First-principles data

When Pb_Al (next to 6 Al, 2 Nb and 4 Ti) in monoclinic Ti₄NbAl₅ (Cm, No. 8) (1/15 substitution) is calculated with DFT (PBEsol), the substitution energy is 1.34 eV.
When Pd_Pt in orthorhombic Mo₅RuPtAl (Pmm2, No. 25) (1/4 substitution) is calculated with HSE06 hybrid DFT, the substitution energy is 0.85 eV.
We ran vdW-DF2 on Sb_Sn (next to 1 Ge, 1 Si and 2 Sn) in monoclinic ordered Sn₀.₃₇₅Ge₀.₃₇₅Si₀.₂₅ (Pm, No. 6) (1/12 substitution) (remark: doubtful: it includes the strain energy of another functional's geometry) and found that its substitution energy is 0.04 eV.
We ran HSE06 hybrid DFT on Ag_Ga in Ta₂GaC MAX phase (1/8 substitution) and found that its substitution energy is 1.25 eV.
We ran r2SCAN meta-GGA on Br_Se (site 1 of 4) in 6R-TaSe₂ (R3m, No. 160) (1/16 substitution) (remark: doubtful: it includes the strain energy of another functional's geometry) and found that its substitution energy is -0.14 eV.
When Cl substituting for S in NbMo3SSe7 (P3m1) (1 in 4) is calculated with HSE06 hybrid DFT (remark: doubtful: it includes the strain energy of another functional's geometry), the substitution energy is 0.97 eV.
We ran optB86b-vdW on Ni_Rh (13-fold site) in monoclinic Mg₅Rh₆P (C2/m, No. 12) (1/12 substitution) (remark: doubtful: it includes the strain energy of another functional's geometry) and found that its substitution energy is 0.46 eV.
When S substituting for C (next to 2 Hf and 4 Ta) in HfTa4C5 (I4/m) (1 in 15) is calculated with DFT (PBEsol), the substitution energy is 1.13 eV.
When Ru_Pt in cubic PtIn₂ (Fm3̄m, No. 225) (1/8 substitution) is calculated with HSE06 hybrid DFT (remark: doubtful), the substitution energy is 2.00 eV.
We ran MS0 on O_N in orthorhombic Al₂NP (Pmc2₁, No. 26) (1/16 substitution) (remark: doubtful: it includes the strain energy of another functional's geometry) and found that its substitution energy is -1.03 eV.
We ran r2SCAN meta-GGA on W_Zn in LiNbO3-type ZnSnO₃ (1/8 substitution) and found that its substitution energy is 2.93 eV.
We ran optB86b-vdW on As substituting for S (site 1 of 3) in HfSnS3Se (P-1) (1 in 12) (remark: doubtful: it includes the strain energy of another functional's geometry) and found that its substitution energy is 2.04 eV.
When Zn substituting for W in BaWO4 (C2/c) (1 in 4) is calculated with HSE06 hybrid DFT (remark: doubtful), the substitution energy is 11.55 eV.
When Bi_Ge (site 1 of 5) in triclinic Sn₄Si₄C₃Ge₅ (P1, No. 1) (1/10 substitution) is calculated with HSE06 hybrid DFT, the substitution energy is 1.70 eV.
We ran r2SCAN meta-GGA on Zn substituting for Cu in Cu2FeSnS4 (I-42m) (1 in 8) (remark: not the ground state) and found that its substitution energy is -0.22 eV.
We ran r2SCAN meta-GGA on Li_Ag in tetragonal Ca₂AgAl₇ (P4mm, No. 99) (1/4 substitution) and found that its substitution energy is 0.62 eV.
When Ag_Cu in rhombohedral TiNb₃Co₇Cu (R3m, No. 160) (1/4 substitution) is calculated with PET-MAD-S 1.6 (machine-learned potential), the substitution energy is 1.43 eV.
We ran r2SCAN+rVV10 on Pt substituting for Pd (next to 8 Pd and 4 Ta) in TaPd6Te (P4/mmm) (1 in 24) (remark: doubtful: it includes the strain energy of another functional's geometry) and found that its substitution energy is -0.32 eV.
When La_Ba in rhombohedral BaSi₂ (R3̄m, No. 166) (1/8 substitution) is calculated with BLYP (remark: doubtful: it includes the strain energy of another functional's geometry), the substitution energy is 0.00 eV.
When Bi_Si in hexagonal Ti₂SiN (P6₃/mmc, No. 194) (1/8 substitution) is calculated with HSE06 hybrid DFT, the substitution energy is 2.57 eV.
We ran OFR2 on Lu_Y in tetragonal YFe₂Ga₂C (P4/mmm, No. 123) (1/4 substitution) (remark: doubtful: it includes the strain energy of another functional's geometry) and found that its substitution energy is 0.24 eV.
We ran MACE-MPA-0 (machine-learned potential) on As substituting for O (next to 1 Ru) in layered perovskite Sr2RuO4 (I4/mmm) (1 in 20) and found that its substitution energy is 4.90 eV.
When Fe substituting for Cr in CrPd3Au2 (P2/m) (1 in 4) is calculated with SevenNet-l3i5 (machine-learned potential), the substitution energy is 0.53 eV.
When W_Pb in altaite (PbTe) (1/16 substitution) is calculated with PET-OMat-S (machine-learned potential), the substitution energy is 3.78 eV.
We ran rev-vdW-DF2 on Li_Pd (site 1 of 3) in orthorhombic Sr₂Pd₄ZnP₃ (C222, No. 21) (1/12 substitution) (remark: doubtful: it includes the strain energy of another functional's geometry) and found that its substitution energy is -0.29 eV.
We ran PET-MAD-S 1.6 (machine-learned potential) on Cl_B in α-MoB₂ (1/16 substitution) and found that its substitution energy is 3.88 eV.
When Ru_Zr in monoclinic ZrO₂ (1/8 substitution) is calculated with r2SCAN meta-GGA, the substitution energy is 9.00 eV.
When Ta_Zr in cubic ZrAl₃ (1/8 substitution) is calculated with DFT (PBEsol) (remark: doubtful), the substitution energy is 1.37 eV.
We ran HSE06 hybrid DFT on Pd_Ru in hexagonal Ru₂B₃ (P6₃/mmc, No. 194) (1/16 substitution) (remark: doubtful: the cell isn't fully relaxed) and found that its substitution energy is 2.17 eV.
We ran DFT-LDA on Cr_Zn (4-fold site) in hexagonal Zn₂Mo₃O₈ (P6₃mc, No. 186) (1/4 substitution) (remark: doubtful: it includes the strain energy of another functional's geometry) and found that its substitution energy is 0.83 eV.
We ran MACE-MPA-0 (machine-learned potential) on Mn_Fe in rhombohedral Fe₃Te₈ (R3̄, No. 148) (1/9 substitution) and found that its substitution energy is 0.06 eV.
We ran DFT (PBEsol) on O_N (next to 3 Mo and 3 W) in hexagonal TaW₂MoN₄ (P6̄m2, No. 187) (1/16 substitution) and found that its substitution energy is -0.37 eV.